First-principles data

4H-SiC in P63mc, Pt substituting for Si, 4H polytype, charge +1, spin 1/2, on the hexagonal site of Si, about Cs symmetry, nucleus: C with 4 Si at 1.87 to 1.89 Å, 4.77 Å from the atom with the most spin, mean of 2 alike by r2SCAN on HSE06 geometries → spin density integrated over the atom's Voronoi cell 0.020 electrons
monoclinic HfO2 in P21/c, Te substituting for O, charge +1, spin 1/2, on the O site with 3 Hf at a mean 2.08 Å, about C1 symmetry, nucleus: Hf with 6 O at 2.02 to 2.26 Å and 1 Te at 2.93 Å, 2.93 Å from the atom with the most spin by PBEsol on HSE06 geometries (remark: this charge is never the stable one) → spin density integrated over the atom's Voronoi cell 0.026 electrons
Si-I, Au substitutional next to vanadium at an interstitial site, charge +2, spin 1, about C2v symmetry, nucleus: Si with 4 Si at 2.35 to 2.42 Å and 1 V at 2.77 Å, 2.77 Å from the atom with the most spin, mean of 4 alike by PBEsol on HSE06 geometries → spin density integrated over the atom's Voronoi cell 0.055 electrons
beta-Si3N4, B substituting for Si next to Mg substituting for Si, charge 0, spin 1/2, about C1 symmetry, nucleus: Si with 4 N at 1.63 to 2.03 Å, 2.74 Å from the atom with the most spin by DD-PBE0 on HSE06 geometries → spin density integrated over the atom's Voronoi cell 0.022 electrons